compound & symmetry & system & method & remark & result \\
\hline
Y2HfS5 & Pnma & - & DFT-HSE06 & - & theoretical smallest direct gap 2.03 eV \\
hexagonal Mn$_6$ScSi$_6$ & P6/mmm & - & DFT-r2SCAN & - & rigidity modulus 127 GPa; Young modulus 303 GPa \\
monoclinic Bi$_4$CaO$_9$ & P2/c & - & r²SCAN+rVV10 & - & ΔH$_f$ -1.48 eV per atom \\
hexagonal CoFe$_3$Nb$_2$ & P6$_3$/mmc & - & DFT-r2SCAN & - & density 8.40 g/cc; E$_{hull}$ (compound itself excluded from the hull) 52 meV atom⁻¹; E$_{coh}$ per atom 5.31 eV per atom; total density of states (TDOS) at E$_F$ 1.12 per eV per atom \\
trigonal In$_4$Bi$_2$S$_9$ & P$\bar{3}$c1 & - & DFT-HSE06 & - & theoretical smallest direct gap 2.18 eV; density 5.41 g/cc; E$_{hull}$ (compound itself excluded from the hull) 62 meV atom⁻¹ \\
Heusler InAg$_2$Pr & - & - & linear response in r²SCAN & - & electron-phonon coupling strength from r²SCAN with any correction for spin-orbit interaction 0.49 \\
monoclinic Mo$_3$GdBaKO$_{12}$ & Cc & - & r²SCAN+U & the magnetic order is undecided & total magnetic moment per atom 0.00 Bohr magnetons per atom \\
CdGaSbTe & R3m & - & r²SCAN+rVV10 & - & rigidity modulus 23 GPa; Young modulus 59 GPa \\
NaAlTe2 & I4/mcm & - & r²SCAN+rVV10 & - & κ$_L$ along a at 300 K (BTE, r2SCAN) 0.53 W/m-K; lattice thermal cond. κ$_{latt}$ ∥ b (T = 300 K, r2SCAN, Boltzmann eq.) 0.53 W/m-K; c-axis κ$_{lat}$ at 300 K from first-principles Boltzmann transport (r²SCAN) 2.01 W/m-K; r2SCAN BTE mean free path Λ$_{50}$ at 50% thermal conductivity accumulation at 300 K 5.1 nm; κ$_L$ (avg., isotopically pure, 300 K, r2SCAN-BTE) 1.03 W/m-K; four-phonon contribution to the total scattering rate of heat-carrying phonons at 300 K (BTE, r2SCAN) 32.0 % \\
CaMg2F6 & P42/mnm & - & DFT-r2SCAN & - & rigidity modulus 41 GPa; Young modulus 106 GPa \\
rock-salt LiBr & Fm-3m & - & r²SCAN+rVV10 & - & total magnetic moment per atom 0.00 Bohr magnetons per atom \\
monoclinic palladium sulfite (PdSO$_3$) & P2$_1$/m & - & r²SCAN+rVV10 & - & ΔH$_f$ -0.98 eV per atom \\
PaTaO5 & Pbcm, No. 57 & - & DFT-r2SCAN & - & density 8.15 g/cc; E$_{hull}$ (compound itself excluded from the hull) 16 meV atom⁻¹; E$_{coh}$ per atom 7.55 eV per atom \\
monoclinic Zn$_2$HgTe$_3$ & Cc & - & DFT-r2SCAN & - & density 6.45 g/cc; E$_{hull}$ (compound itself excluded from the hull) 6 meV atom⁻¹; E$_{coh}$ per atom 2.14 eV per atom \\
tetragonal SnIn$_2$HgAu$_2$ & P$\bar{4}$m2 & - & linear response in r²SCAN & - & electron-phonon interaction constant λ 0.49 \\
monoclinic Zn$_2$La$_5$ & C2/c & non-spin-polarized & DFT-r2SCAN & - & density 6.39 g/cc; E$_{coh}$ per atom 3.41 eV per atom; total density of states (TDOS) at E$_F$ 0.95 per eV per atom \\